According to r²SCAN, IrHf6Sb2 [P-62m, no. 189] has a ρ of 13.19 g/cm3, an energy relative to the most stable decomposition products of -49 meV/atom, an atomisation energy per atom of 6.27 eV per atom and a DOS at the Fermi level of 0.50 per eV per atom.

According to r2SCAN+rVV10, fcc rhodium (110) on rock-salt magnesium oxide (100), coincidence cell 2 (remark: this method failed a lab check: work of separation) has an interfacial work of separation of 1.21 J m⁻².

According to r2SCAN+rVV10, copper (111) in contact with dimolybdenum nitride (100) (anti-anatase type) has an interfacial work of separation of 3.07 J m⁻², a work of adhesion (capped at twice the metal surface energy) of 3.07 J m⁻², an equilibrium contact angle of 48.8 ° and an interfacial separation of 2.31 Å.

At the r2SCAN+rVV10 level, zircon-type hafnium silicate (100) on olivine-type calcium orthogermanate (101) shows an interfacial work of separation of 1.77 J m⁻², a shortest interatomic distance across the interface of 2.01 Å and a dipole-induced potential shift at the interface of 3.14 eV.

At the r2SCAN+rVV10 level, Ta3CN2 [P-62m, no. 189] shows a ρ of 14.79 g/cm3, an energy relative to the most stable decomposition products of 126 meV/atom, an atomisation energy per atom of 8.12 eV per atom and a DOS at the Fermi level of 0.48 per eV per atom.

At the r2SCAN+rVV10 with HSE06 band edges level, Fm-3m Pt(100) on P63/m Si3N4(10-10), fit 3 (remark: this method failed a lab check: a barrier's change between two metals on one substrate) shows an E_c − E_F at the interface of 3.93 eV and an E_F − E_v at the interface of 1.86 eV.

At the HSE06 with r2SCAN's spin-orbit shift level, HfSeS on WSSe shows a theoretical energy gap of WSSe of 1.90 eV and a theoretical energy gap of HfSeS of 1.41 eV.

According to r2SCAN+rVV10, vanadium (110) in contact with magnesium fluoride (110) (rutile type) (remark: this method failed a lab check: a work of adhesion's change between two substrates) has an interfacial work of separation of 0.910 J m⁻², a work of adhesion (capped at twice the metal surface energy) of 0.911 J m⁻² and an equilibrium contact angle of 134 °.